{"compound": "free-standing (-111) slab of monoclinic (P21/c) HfO2 with 6 cation layers", "system": "with 2 H2O taken up on each face, doped with 1 La for Hf and 1 interstitial H per 44 Å² cell, dopants in the middle layers", "method": "r²SCAN+rVV10", "remark": "not checked against measurements", "average bond-vector distortion on doping, cation layer 1 from the surface, two-face average [Å]": 0.05, "average bond-vector distortion on doping, cation layer 2 from the surface, two-face average [Å]": 0.09, "average bond-vector distortion on doping, cation layer 3 from the surface, two-face average [Å]": 0.17}
{"compound": "free-standing (001) slab of monoclinic (P21/c) ZrO2 with 6 cation layers", "system": "2 La_Zr and 1 V_O in a bare 2×1 cell of 54 Å², dopants in the first subsurface cation layer", "method": "r²SCAN+rVV10", "remark": "not checked against measurements; includes a lasting rearrangement of the host", "mean doping-induced bond-vector change in cation layer 1 from the dopant-side face [Å]": 0.75, "mean doping-induced bond-vector change in cation layer 2 from the dopant-side face [Å]": 0.52, "mean doping-induced bond-vector change in cation layer 3 from the dopant-side face [Å]": 0.11, "mean doping-induced bond-vector change in cation layer 4 from the dopant-side face [Å]": 0.04, "mean doping-induced bond-vector change in cation layer 5 from the dopant-side face [Å]": 0.01, "mean doping-induced bond-vector change in cation layer 6 from the dopant-side face [Å]": 0.01}
{"compound": "free-standing (101) slab of tetragonal (P42/nmc) HfO2 with 6 cation layers", "system": "indexed on a 3.6 × 3.6 × 5.2 Å cell, clean, co-doped with 1 Al for Hf and 1 F for O per 45 Å² cell in the second cation layer", "method": "r²SCAN+rVV10", "remark": "not checked against measurements; the doped film is only metastable", "mean doping-induced bond-vector change in cation layer 1 from the dopant-side face [Å]": 0.44, "mean doping-induced bond-vector change in cation layer 2 from the dopant-side face [Å]": 0.50, "mean doping-induced bond-vector change in cation layer 3 from the dopant-side face [Å]": 0.30, "mean doping-induced bond-vector change in cation layer 4 from the dopant-side face [Å]": 0.14, "mean doping-induced bond-vector change in cation layer 5 from the dopant-side face [Å]": 0.05, "mean doping-induced bond-vector change in cation layer 6 from the dopant-side face [Å]": 0.03}
{"compound": "vacuum-separated ZrO2 (100) slab containing 6 cation planes and constructed from the non-centrosymmetric orthorhombic structure (space group Pca2_1)", "system": "c as the polar axis, adsorbate-free 1×2 supercell of area 51 Å² containing 1 Zn_Zr and 1 V_O, dopants in the second cation layer from the surface", "method": "r²SCAN+rVV10", "remark": "not checked against measurements", "mean doping-induced bond-vector change in cation layer 1 from the dopant-side face [Å]": 0.60, "mean doping-induced bond-vector change in cation layer 2 from the dopant-side face [Å]": 0.59, "mean doping-induced bond-vector change in cation layer 3 from the dopant-side face [Å]": 0.21, "mean doping-induced bond-vector change in cation layer 4 from the dopant-side face [Å]": 0.10, "mean doping-induced bond-vector change in cation layer 5 from the dopant-side face [Å]": 0.08, "mean doping-induced bond-vector change in cation layer 6 from the dopant-side face [Å]": 0.05}
{"compound": "free-standing (101) slab of tetragonal (P42/nmc) Hf0.5Zr0.5O2 with 6 cation layers", "system": "indexed on a 3.6 × 3.6 × 5.2 Å cell, Hf and Zr in alternate planes, with 2 H2O taken up on each face, doped with 2 Y for Hf and 1 O vacancy per 45 Å² cell, dopants in the second cation layer at the face with the higher vacuum level before doping", "method": "r²SCAN+rVV10", "remark": "not checked against measurements; sensitive to the arrangement of H", "mean bond-vector displacement upon doping in cation plane 1, counted from the undoped film's higher-vacuum-level face [Å]": 0.49, "mean bond-vector displacement upon doping in cation plane 2, counted from the undoped film's higher-vacuum-level face [Å]": 0.43, "mean bond-vector displacement upon doping in cation plane 3, counted from the undoped film's higher-vacuum-level face [Å]": 0.44, "mean bond-vector displacement upon doping in cation plane 4, counted from the undoped film's higher-vacuum-level face [Å]": 0.10, "mean bond-vector displacement upon doping in cation plane 5, counted from the undoped film's higher-vacuum-level face [Å]": 0.03, "mean bond-vector displacement upon doping in cation plane 6, counted from the undoped film's higher-vacuum-level face [Å]": 0.04}
{"compound": "free-standing (101) slab of tetragonal (P42/nmc) HfO2 with 6 cation layers", "system": "indexed on a 3.6 × 3.6 × 5.2 Å cell, with 2 H2O taken up on each face, doped with 1 Si for Hf per 45 Å² cell, dopants in the middle layers", "method": "r²SCAN+rVV10", "remark": "not checked against measurements; sensitive to the arrangement of H", "mean bond-vector displacement upon doping in cation plane 1, counted from the undoped film's higher-vacuum-level face [Å]": 0.12, "mean bond-vector displacement upon doping in cation plane 2, counted from the undoped film's higher-vacuum-level face [Å]": 0.23, "mean bond-vector displacement upon doping in cation plane 3, counted from the undoped film's higher-vacuum-level face [Å]": 0.29, "mean bond-vector displacement upon doping in cation plane 4, counted from the undoped film's higher-vacuum-level face [Å]": 0.19, "mean bond-vector displacement upon doping in cation plane 5, counted from the undoped film's higher-vacuum-level face [Å]": 0.09, "mean bond-vector displacement upon doping in cation plane 6, counted from the undoped film's higher-vacuum-level face [Å]": 0.05}
{"compound": "free-standing (001) slab of monoclinic (P21/c) Hf0.5Zr0.5O2 with 6 cation layers", "system": "planes alternating Hf and Zr, 2×1 in-plane supercell, unpassivated, 1 Ca substituting Hf plus 1 O vacancy per 53 Å² surface cell, dopants in the top cation layer at the lower-vacuum-level face of the undoped film", "method": "r²SCAN+rVV10", "remark": "not checked against measurements", "mean bond-vector displacement upon doping in cation plane 1, counted from the undoped film's higher-vacuum-level face [Å]": 0.01, "mean bond-vector displacement upon doping in cation plane 2, counted from the undoped film's higher-vacuum-level face [Å]": 0.01, "mean bond-vector displacement upon doping in cation plane 3, counted from the undoped film's higher-vacuum-level face [Å]": 0.02, "mean bond-vector displacement upon doping in cation plane 4, counted from the undoped film's higher-vacuum-level face [Å]": 0.06, "mean bond-vector displacement upon doping in cation plane 5, counted from the undoped film's higher-vacuum-level face [Å]": 0.17, "mean bond-vector displacement upon doping in cation plane 6, counted from the undoped film's higher-vacuum-level face [Å]": 0.70}
{"compound": "free-standing (-111) slab of monoclinic (P21/c) Hf0.5Zr0.5O2 with 6 cation layers", "system": "Hf/Zr alternating planes, bare surfaces, 2 Sm_Hf and 1 V_O per 44 Å² cell, dopants in the central layers", "method": "r²SCAN+rVV10", "remark": "not checked against measurements", "average bond-vector distortion on doping, cation layer 1 from the surface, two-face average [Å]": 0.10, "average bond-vector distortion on doping, cation layer 2 from the surface, two-face average [Å]": 0.14, "average bond-vector distortion on doping, cation layer 3 from the surface, two-face average [Å]": 0.30}
{"compound": "free-standing (-111) slab of monoclinic (P21/c) ZrO2 with 6 cation layers", "system": "2 H2O per side, doping 2 Gd_Zr and 1 V_O per 44 Å² cell, dopants in the cation layer under the surface one", "method": "r²SCAN+rVV10", "remark": "not checked against measurements", "mean doping-induced bond-vector change in cation layer 1 from the dopant-side face [Å]": 0.49, "mean doping-induced bond-vector change in cation layer 2 from the dopant-side face [Å]": 0.47, "mean doping-induced bond-vector change in cation layer 3 from the dopant-side face [Å]": 0.20, "mean doping-induced bond-vector change in cation layer 4 from the dopant-side face [Å]": 0.11, "mean doping-induced bond-vector change in cation layer 5 from the dopant-side face [Å]": 0.06, "mean doping-induced bond-vector change in cation layer 6 from the dopant-side face [Å]": 0.04}
{"compound": "a free-standing (001) film of 6 cation layers cut from polar orthorhombic (Pca21) ZrO2", "system": "polar axis c, 1×2 cell, with 2 × (OH⁻ added on the positive face and H⁺ added on the negative face), doped with 2 Ga for Zr and 1 O vacancy per 53 Å² cell, dopants in the outermost cation layer at the polarization's positive face", "method": "r²SCAN+rVV10", "remark": "not checked against measurements; includes a lasting rearrangement of the host", "mean change on doping in the bond vectors of cation layer 1, counted from the polarization's positive face [Å]": 0.46, "mean change on doping in the bond vectors of cation layer 2, counted from the polarization's positive face [Å]": 0.14, "mean change on doping in the bond vectors of cation layer 3, counted from the polarization's positive face [Å]": 0.05, "mean change on doping in the bond vectors of cation layer 4, counted from the polarization's positive face [Å]": 0.02, "mean change on doping in the bond vectors of cation layer 5, counted from the polarization's positive face [Å]": 0.01, "mean change on doping in the bond vectors of cation layer 6, counted from the polarization's positive face [Å]": 0.00}